crystal & space group & theory & remark & result \\
\hline
Sr$_{3}$Rh$_{3}$Sn & Cmcm, #63 & r2SCAN & - & real part of the relative permittivity at 633 nm -0.91; imaginary part of the dielectric constant at a wavelength of 633 nm 18 \\
Li2Cu3(SeO3)2(SeO4)2 & C2/c & r2SCAN+U & - & formation energy -1.10 eV atom⁻¹ \\
CaNi$_{2}$As$_{2}$ & P-3m1, #164 & r2SCAN & - & n(Ni 3d) per atom summed over filled states 8.9; occupied Ni 3d band centre relative to E$_{F}$ -2.23 eV; n(As 4s) per atom summed over filled states 1.7; occupied As 4s band centre relative to E$_{F}$ -11.68 eV; n(As 4p) per atom summed over filled states 4.1; occupied As 4p band centre relative to E$_{F}$ -3.79 eV \\
K$_{2}$TbIO$_{6}$ & Fm-3m, #225 & r2SCAN & - & formation energy -1.89 eV atom⁻¹ \\
Ca2RhZn3 & R-3m & r2SCAN & metallic, and in good metals electrons carry most of the heat & electronic part of the thermal conductivity at room temperature derived from the electrical resistivity via the W–F law 28 W/mK; bulk/shear modulus ratio 2.23; longitudinal acoustic velocity 4.57 km s⁻¹; transverse sound velocity 2.42 km s⁻¹; average elastic wave velocity v$_{m}$ 2.70 km s⁻¹; Debye temperature 304 K; lower limit of lattice thermal conductivity 0.75 W/mK \\
Ag5Mg3F12 & P-62m & r2SCAN & - & atomic volume 12.8 Å³ per atom \\
Ba2CdNpO6 & P21/c & r2SCAN+U & - & formation energy -2.88 eV atom⁻¹ \\
K2LiCuCl6 & P21/c & r2SCAN+rVV10 & - & V$_{zz}$ at the K nucleus 1.01 ×10²¹ V/m²; EFG asymmetry (K) 0.62; abs(C$_{Q}$) for K 1.47 MHz; highest K NQR frequency 0.780 MHz; V$_{zz}$ at the Li nucleus -0.30 ×10²¹ V/m²; EFG asymmetry (Li) 0.15 \\
CaPaMo2O8 & I-4 & r2SCAN+U & - & valence band edge splitting ΔE$_{v}$ between spin channels 2.05 eV; opposite-spin CBM relative to the overall CBM 0.46 eV \\
hollandite-type KRu$_{4}$O$_{8}$ & - & r2SCAN & - & nearest-neighbour Ru–O distance 1.91 angstrom; nearest-neighbour K–O distance 2.92 angstrom \\
La$_{4}$PTe$_{2}$Se & P2/m, #10 & r2SCAN+rVV10 & - & electronic DOS at the Fermi energy 0.45 per eV per atom \\
MgRh$_{3}$Al$_{2}$ & P4/mmm, #123 & r2SCAN & - & abs(C$_{Q}$) for Al 0.568 MHz; highest Al NQR frequency 0.170 MHz \\